Simulation summary

DFT (PBEsol) run on Sn3 cluster adsorbed on clean TiC(100), lowest form found, unreacted with the surface (remark: the same calculation in r2SCAN+rVV10 missed its lab check) finished: average adatom–adatom binding energy per atom of the cluster, isolated-adatom reference (positive = attractive) = 0.82 eV, energy to remove one atom from the cluster as an isolated adatom = 1.20 eV
HISS run on Ta on Hf's site near the interface of monoclinic HfO2(001) on amorphous SiO2, 1.0 Å into the monoclinic HfO2 from interface 2, at a site bonded to 7 O (remark: one site in one model; the same calculation in HSE06 missed its lab check) finished: defect level (+1/0) measured from the valence band edge of monoclinic HfO2 = 5.40 eV, defect level (0/-1) measured from the valence band edge of monoclinic HfO2 = 6.46 eV